Calculated properties

Compound, Symmetry, System, Method, Remark, Result
Si7 Sn3, I4̄m2, -, DFT-LDA, -, density of electronic states g(E) within roughly 0.2 eV on either side of the Fermi level 0.138 states/eV per atom
Cu1 P2 Zr6, P6̄2m, -, GGA-PBEsol, -, density of electronic states g(E) within roughly 0.2 eV on either side of the Fermi level 0.950 states/eV per atom; G_H 67.37 GPa; E_VRH 173.6 GPa; elastic stiffness coefficient c11 219.7 GPa; elastic stiffness coefficient c12 98.08 GPa; elastic stiffness coefficient c13 97.44 GPa
Fe1 Si2, I4/mcm, -, r2SCAN+rVV10, not the ground state, density of electronic states g(E) within roughly 0.2 eV on either side of the Fermi level 0.292 states/eV per atom; spin polarisation near the Fermi level -10.54 %; largest local spin magnetic moment μ_spin 1.347 μ_B
Be1 N2 O1 Zn3, P4/mmm, -, GGA-PBEsol, -, density of electronic states g(E) within roughly 0.2 eV on either side of the Fermi level 0.072 states/eV per atom
Ir1 W1, P4/mmm, -, r²SCAN, -, density of electronic states g(E) within roughly 0.2 eV on either side of the Fermi level 0.396 states/eV per atom; mean Fermi speed 8.431 10⁵ m/s; intraband plasma frequency ω_p (isotropic average) 7.372 eV; Drude ħω_p (ab-plane component) 7.648 eV; free-carrier plasma energy in the c direction 6.788 eV; ρ × λ (directional average) 8.280 10⁻¹⁶ Ω m²
S1 Se1 Te2 Ti2, Pm, -, r2SCAN+rVV10, -, density of electronic states g(E) within roughly 0.2 eV on either side of the Fermi level 0.348 states/eV per atom
Ag1 Cu4 Pt4 Ti1, Pmmm, -, DFT-LDA, -, density of electronic states g(E) within roughly 0.2 eV on either side of the Fermi level 0.516 states/eV per atom
C1 Fe2 Si2 Y2, C2/m, external pressure of 1.5 GPa, PBEsol+SOC, -, density of electronic states g(E) within roughly 0.2 eV on either side of the Fermi level 0.465 states/eV per atom
Cd1 La1 Mg1 Sc1, F4̄3m, -, GGA-PBEsol, -, density of electronic states g(E) within roughly 0.2 eV on either side of the Fermi level 1.220 states/eV per atom; mean Fermi speed 2.470 10⁵ m/s
SnGe5C2, Cmm2, at 8 GPa, WC, -, density of electronic states g(E) within roughly 0.2 eV on either side of the Fermi level 0.186 states/eV per atom
Nb1 Ru3 Ta1 Ti1, P3m1, -, HSE, -, density of electronic states g(E) within roughly 0.2 eV on either side of the Fermi level 0.768 states/eV per atom
MoSi2-type Ti2Pd, I4/mmm, "-2.25% uniaxial strain along [100], other dimensions held", PBEsol+SOC, -, density of electronic states g(E) within roughly 0.2 eV on either side of the Fermi level 0.659 states/eV per atom; mean Fermi speed 3.941 10⁵ m/s
Zr2NTe, P63/mmc, -, HSE, -, density of electronic states g(E) within roughly 0.2 eV on either side of the Fermi level 0.332 states/eV per atom
C3 Ta1 V5, R3, in the TaNb₅C₃ lattice, r²SCAN, -, density of electronic states g(E) within roughly 0.2 eV on either side of the Fermi level 0.793 states/eV per atom
ThSi2-type YSi₂, -, -, r²SCAN, -, density of electronic states g(E) within roughly 0.2 eV on either side of the Fermi level 0.404 states/eV per atom; intraband plasma frequency ω_p (isotropic average) 5.574 eV; Drude ħω_p (ab-plane component) 5.077 eV; free-carrier plasma energy in the c direction 6.453 eV; ρ × λ (directional average) 12.32 10⁻¹⁶ Ω m²; ρ_0λ within the basal plane 13.88 10⁻¹⁶ Ω m²
Cu1 Ni1 Si2 Zr1, I4̄m2, -, r²SCAN, -, density of electronic states g(E) within roughly 0.2 eV on either side of the Fermi level 0.263 states/eV per atom
Ba1 Pd1, R3̄m, -, LAK, doubtful, density of electronic states g(E) within roughly 0.2 eV on either side of the Fermi level 0.518 states/eV per atom; mean Fermi speed 2.663 10⁵ m/s
Cd1 Se1, Fm3̄m, biaxially strained by -1% in the (001) plane, AM05, -, density of electronic states g(E) within roughly 0.2 eV on either side of the Fermi level 0.290 states/eV per atom; mean Fermi speed 4.180 10⁵ m/s
rock-salt GaTe, Fm-3m, "-3% uniaxial strain along [111], other dimensions held", WC, -, density of electronic states g(E) within roughly 0.2 eV on either side of the Fermi level 0.394 states/eV per atom; mean Fermi speed 11.52 10⁵ m/s
Ge3 Ti2 Zn1, Amm2, "biaxially strained by +2% in the (100) plane, cell otherwise fixed", GGA-PBEsol, -, density of electronic states g(E) within roughly 0.2 eV on either side of the Fermi level 0.518 states/eV per atom; energy relative to the unstrained structure 9.716 meV atom⁻¹; ⟨σ_∥⟩ (tension positive) 4.805 GPa
Be1 Se2, C2/m, -, r²SCAN, doubtful, density of electronic states g(E) within roughly 0.2 eV on either side of the Fermi level 0.162 states/eV per atom; mean Fermi speed 5.115 10⁵ m/s
ZrTe2, R-3m, -, rVV10, -, density of electronic states g(E) within roughly 0.2 eV on either side of the Fermi level 0.312 states/eV per atom
Au1 Cu1 V3, I4mm, -, r2SCAN+SOC, -, density of electronic states g(E) within roughly 0.2 eV on either side of the Fermi level 0.771 states/eV per atom
Au1 Ca4 Cu3 Ga2, Cm, biaxially strained by +1% in the (001) plane, BEEF-vdW, -, density of electronic states g(E) within roughly 0.2 eV on either side of the Fermi level 0.480 states/eV per atom; energy relative to the unstrained structure 0.991 meV atom⁻¹; ⟨σ_∥⟩ (tension positive) 0.833 GPa